DFT results

r2SCAN+SOC predicts that hole-type charge carriers in cesium gold tin sulfide Cs2Au2SnS4 [Fddd] has a Seebeck coefficient (1e+18 cm⁻³ doping, 600 K) of 739 μV/K, a Seebeck coefficient (1e+19 cm⁻³ doping, 600 K) of 541 μV/K, a Seebeck coefficient (1e+20 cm⁻³ doping, 600 K) of 343 μV/K and a Seebeck coefficient (1e+21 cm⁻³ doping, 600 K) of 146 μV/K.

r2SCAN+SOC predicts that electrons as charge carriers in chalcopyrite ZnSnSb2 (remark: The undoped crystal's own electrons and holes change the coefficient by 10 μV/K or more up to 10¹⁹ per cm³ at 600 K and up to 10¹⁹ at 900 K, and the second set's often at heavier doping and lower temperature too. Those values hang on the gap, and on giving electrons and holes the same relaxation time. r2SCAN usually makes a gap too narrow) has a Seebeck coefficient (1e+18 cm⁻³ doping, 600 K) of -155 μV/K, a Seebeck coefficient (1e+19 cm⁻³ doping, 600 K) of -244 μV/K and a Seebeck coefficient (1e+20 cm⁻³ doping, 600 K) of -151 μV/K.

r2SCAN+SOC gives electrons as charge carriers in Cs2Pb(NO3)2Cl2 [I41/amd] a Seebeck coefficient (1e+18 cm⁻³ doping, 600 K) of -560 μV/K, a Seebeck coefficient (1e+19 cm⁻³ doping, 600 K) of -361 μV/K, a Seebeck coefficient (1e+20 cm⁻³ doping, 600 K) of -162 μV/K and a Seebeck coefficient (1e+21 cm⁻³ doping, 600 K) of -23 μV/K.

r2SCAN+SOC predicts that hole-type charge carriers in rubidium gold bromide RbAuBr3 [C2/m] (remark: The undoped crystal's own electrons and holes change the coefficient by 10 μV/K or more up to 10¹⁹ per cm³ at 600 K and up to 10²⁰ at 900 K, and the second set's often at heavier doping and lower temperature too. Those values, of which some even have their sign reversed, hang on the gap, and on giving electrons and holes the same relaxation time. r2SCAN usually makes a gap too narrow. HSE06 gives these bands a gap of 0.76 eV) has a Seebeck coefficient (1e+18 cm⁻³ doping, 600 K) of 41 μV/K, a Seebeck coefficient (1e+19 cm⁻³ doping, 600 K) of 369 μV/K, a Seebeck coefficient (1e+20 cm⁻³ doping, 600 K) of 219 μV/K and a Seebeck coefficient (1e+21 cm⁻³ doping, 600 K) of 64 μV/K.

HSE06+SOC gives hole-type charge carriers in tantalum chloride TaCl4 [C2/m] (remark: The holes are so heavy that they may hop rather than move in bands, which the calculation assumes) a Seebeck coefficient (1e+18 cm⁻³ doping, 600 K) of 776 μV/K, a Seebeck coefficient (1e+19 cm⁻³ doping, 600 K) of 577 μV/K, a Seebeck coefficient (1e+20 cm⁻³ doping, 600 K) of 378 μV/K and a Seebeck coefficient (1e+21 cm⁻³ doping, 600 K) of 169 μV/K.

r2SCAN+SOC gives electrons in Cu2GaBSe4 [I-4] a Seebeck coefficient (1e+18 cm⁻³ doping, 600 K) of -355 μV/K, a Seebeck coefficient (1e+19 cm⁻³ doping, 600 K) of -185 μV/K and a Seebeck coefficient (1e+20 cm⁻³ doping, 600 K) of -112 μV/K.

r2SCAN+SOC gives electrons as charge carriers in calcium tin oxide CaSn2O5 [Cmcm] a Seebeck coefficient (1e+18 cm⁻³ doping, 600 K) of -431 μV/K, a Seebeck coefficient (1e+19 cm⁻³ doping, 600 K) of -238 μV/K and a Seebeck coefficient (1e+20 cm⁻³ doping, 600 K) of -84 μV/K.

r2SCAN+SOC predicts that holes in Ag3(SeO4)F [P-43m] (remark: The undoped crystal's own electrons and holes change the coefficient by 10 μV/K or more up to 10¹⁸ per cm³ at 600 K and up to 10²⁰ at 900 K, and the second set's often at heavier doping and lower temperature too. Those values, of which some even have their sign reversed, hang on the gap, and on giving electrons and holes the same relaxation time. r2SCAN usually makes a gap too narrow. HSE06 gives these bands a gap of 1.97 eV) has a Seebeck coefficient (1e+18 cm⁻³ doping, 600 K) of 361 μV/K, a Seebeck coefficient (1e+19 cm⁻³ doping, 600 K) of 592 μV/K, a Seebeck coefficient (1e+20 cm⁻³ doping, 600 K) of 402 μV/K and a Seebeck coefficient (1e+21 cm⁻³ doping, 600 K) of 220 μV/K.

r2SCAN+SOC predicts that hole-type charge carriers in indium aluminum arsenide InAl2As3 [Cc] has a Seebeck coefficient (1e+18 cm⁻³ doping, 600 K) of 603 μV/K, a Seebeck coefficient (1e+19 cm⁻³ doping, 600 K) of 406 μV/K, a Seebeck coefficient (1e+20 cm⁻³ doping, 600 K) of 223 μV/K and a Seebeck coefficient (1e+21 cm⁻³ doping, 600 K) of 92 μV/K.

HSE06+SOC predicts that electrons in Li6O(PO4)Br [F-43m] has a Seebeck coefficient (1e+18 cm⁻³ doping, 600 K) of -505 μV/K, a Seebeck coefficient (1e+19 cm⁻³ doping, 600 K) of -309 μV/K and a Seebeck coefficient (1e+20 cm⁻³ doping, 600 K) of -132 μV/K.

HSE06+SOC predicts that electrons as charge carriers in ordered Cd0.5Zn0.5Te [Cm] has a Seebeck coefficient (1e+18 cm⁻³ doping, 600 K) of -309 μV/K, a Seebeck coefficient (1e+19 cm⁻³ doping, 600 K) of -135 μV/K and a Seebeck coefficient (1e+20 cm⁻³ doping, 600 K) of -50 μV/K.

r2SCAN+SOC predicts that holes in MgBe2Se3 [Cc] has a Seebeck coefficient (1e+18 cm⁻³ doping, 600 K) of 632 μV/K, a Seebeck coefficient (1e+19 cm⁻³ doping, 600 K) of 435 μV/K, a Seebeck coefficient (1e+20 cm⁻³ doping, 600 K) of 248 μV/K and a Seebeck coefficient (1e+21 cm⁻³ doping, 600 K) of 100 μV/K.

HSE06+SOC predicts that hole-type charge carriers in Na3LiP2O7 [C2221] (remark: The holes are so heavy that they may hop rather than move in bands, which the calculation assumes) has a Seebeck coefficient (1e+18 cm⁻³ doping, 600 K) of 816 μV/K, a Seebeck coefficient (1e+19 cm⁻³ doping, 600 K) of 618 μV/K, a Seebeck coefficient (1e+20 cm⁻³ doping, 600 K) of 420 μV/K and a Seebeck coefficient (1e+21 cm⁻³ doping, 600 K) of 224 μV/K.

r2SCAN+SOC predicts that electrons as charge carriers in praseodymium rhodium carbide PrRh3C [Pm-3m] (remark: The undoped crystal's own electrons and holes change the coefficient by 10 μV/K or more up to 10²¹ per cm³ at 300 K, up to 10²¹ at 600 K and up to 10²¹ at 900 K, and the second set's often at heavier doping and lower temperature too. Those values hang on the overlap, and on giving electrons and holes the same relaxation time. r2SCAN can close a real gap. In the DFT code and without spin-orbit coupling, HSE06 gives these bands no gap) has a Seebeck coefficient (1e+18 cm⁻³ doping, 600 K) of -11 μV/K, a Seebeck coefficient (1e+19 cm⁻³ doping, 600 K) of -11 μV/K, a Seebeck coefficient (1e+20 cm⁻³ doping, 600 K) of -12 μV/K and a Seebeck coefficient (1e+21 cm⁻³ doping, 600 K) of -13 μV/K.

r2SCAN+SOC gives electrons as charge carriers in La3WO6(BO3) [P63] (remark: The electrons are so heavy that they may hop rather than move in bands, which the calculation assumes) a Seebeck coefficient (1e+18 cm⁻³ doping, 600 K) of -736 μV/K, a Seebeck coefficient (1e+19 cm⁻³ doping, 600 K) of -538 μV/K, a Seebeck coefficient (1e+20 cm⁻³ doping, 600 K) of -340 μV/K and a Seebeck coefficient (1e+21 cm⁻³ doping, 600 K) of -142 μV/K.

r2SCAN+SOC gives hole-type charge carriers in ordered CdTe0.8Se0.2 [P3m1] (remark: The undoped crystal's own electrons and holes change the coefficient by 10 μV/K or more up to 10¹⁹ per cm³ at 900 K, and the second set's often at heavier doping and lower temperature too. Those values hang on the gap, and on giving electrons and holes the same relaxation time. r2SCAN usually makes a gap too narrow. HSE06 gives these bands a gap of 0.89 eV) a Seebeck coefficient (1e+18 cm⁻³ doping, 600 K) of 453 μV/K, a Seebeck coefficient (1e+19 cm⁻³ doping, 600 K) of 274 μV/K, a Seebeck coefficient (1e+20 cm⁻³ doping, 600 K) of 147 μV/K and a Seebeck coefficient (1e+21 cm⁻³ doping, 600 K) of 59 μV/K.